GGA-PBE predicts that TaSiC2 in P3m1 (+1.5% uniaxial strain along [0001]) has a volume of 12.5 Å³ per atom.
EAM (force field) predicts that orthorhombic FeCoPt₂ in Cmmm (shear strain of +3% between the [001] and [010] directions) has an energy relative to the unstrained cell of 3.350 meV/atom and a shear stress of 2.786 GPa.
GGA-PBEsol gives rhombohedral TiTaC₂ in R3̄m (under biaxial strain of +1.5% in the (0001) plane) a volume of 10.7 Å³ per atom.
MACE-MPA-0 (machine-learned potential) gives tetragonal ScNbO₄ in P4̄m2 a lowest optical phonon at the zone centre (negative if imaginary) of -130.3 cm⁻¹.
PET-MAD-S 1.6+D3(BJ) (machine-learned potential) gives monoclinic ordered MoS₁.₂₅Se₀.₇₅ in Pm (under biaxial strain of -1.6% in the (001) plane) an energy relative to the unstrained cell of 7.794 meV/atom and a mean in-plane stress, positive in tension of -4.208 GPa.
When unstrained MoN (hexagonal) is measured, the density is 9.18 g/cm³ (theoretical (full) density). GGA-PBEsol predicts that NiAs-type MoN (under biaxial strain of -1% in the (0001) plane) has a lattice constant a of 2.804 Å, a lattice constant c of 5.675 Å, a density of 9.447 g/cm³, a mean distance to the nearest neighbour of 2.153 Å, a shortest distance from Mo to its first shell of neighbours of 2.153 Å and a longest distance from Mo to its first shell of neighbours of 2.153 Å.
GGA-PBE predicts that tetragonal LaYGa₂O₆ in P4/mmm has a volume of 11.7 Å³ per atom.
GGA-PBEsol gives monoclinic BaLa₂ZrO₆ in P2₁/c a lattice constant a of 10.09 Å, a lattice constant b of 5.531 Å, a lattice constant c of 6.014 Å, a density of 5.961 g/cm³, a mean distance to the nearest neighbour of 2.206 Å and a β of the conventional cell of 91.01 °.